crystal	case	functional	remark	isotropic ¹¹⁵In hyperfine coupling [MHz]	principal ¹¹⁵In hyperfine value (smallest in size) [MHz]	principal ¹¹⁵In hyperfine value (middle in size) [MHz]	principal ¹¹⁵In hyperfine value (largest in size) [MHz]
non-crystalline In–Ga–Zn oxide with [In]:[Ga]:[Zn] = 1:1:2	In atom (neighbours O at 2.10, 2.11, 2.12, 2.39 and 2.48 Å; nearest metal Ga at 2.92 Å; 2.01 Å from the defect) at an O vacancy with one H 4.0 Å away (charge 0; as H on metal; the missing O was bonded to 2 In and 2 Zn; the metals nearest to the vacant site are Ga at 1.8 Å, In at 2.0 Å, Zn at 2.1 Å, Zn at 2.8 Å and Zn at 3.3 Å)	LAK on r2SCAN geometries	not checked against measurements; a learned potential made the glass; the isotropic part lacks core polarization; this form is never the stable one in HSE06	572	539	543	633